Computed values

rev-vdW-DF2 gives the formation of solid molybdenum from MoF₆(g) and 3 H₂(g) with release of 6 HF(g) (remark: this method missed its lab check, putting depositions too far uphill) a reaction energy from total electronic energies of 1.44 eV, a ΔG at 200 °C with each gas at 1 bar of 0.23 eV, a ΔG at 300 °C with each gas at 1 bar of -0.10 eV and a ΔG at 400 °C with each gas at 1 bar of -0.42 eV.
r2SCAN+rVV10//rev-vdW-DF2 predicts that the reaction Ru(EtCp)(dmpd)(g) + 28 H2O(g) → Ru(s) + 14 CO2(g) + 38 H2(g) (dmpd: 2,4-dimethylpentadienyl) (remark: this method missed its lab check, putting depositions too far uphill) has a reaction energy from total electronic energies of 16.76 eV, a ΔG at 200 °C with each gas at 1 bar of -1.78 eV, a ΔG at 300 °C with each gas at 1 bar of -4.24 eV and a ΔG at 400 °C with each gas at 1 bar of -6.81 eV.
RPBE//rev-vdW-DF2 gives the reaction 1/2 [RhCl(CO)2]2(g) + O2(g) → Rh(s) + 2 CO2(g) + 1/2 Cl2(g) (remark: this method missed its lab check, putting depositions too far uphill) a reaction energy from total electronic energies of -3.55 eV, a ΔG at 200 °C with each gas at 1 bar of -3.97 eV, a ΔG at 300 °C with each gas at 1 bar of -4.06 eV and a ΔG at 400 °C with each gas at 1 bar of -4.14 eV.
r2SCAN+rVV10//rev-vdW-DF2 gives the reaction Ir(cod)Cp(g) + 13 (CH3)2NNH2(g) → Ir(s) + 13 CH3NCH2(g) + 13 HCN(g) + 43/2 H2(g) (cod: 1,5-cyclooctadiene) (remark: this method missed its lab check, putting depositions too far uphill) a reaction energy from total electronic energies of 27.17 eV, a ΔG at 200 °C with each gas at 1 bar of -2.69 eV, a ΔG at 300 °C with each gas at 1 bar of -7.60 eV and a ΔG at 400 °C with each gas at 1 bar of -12.58 eV.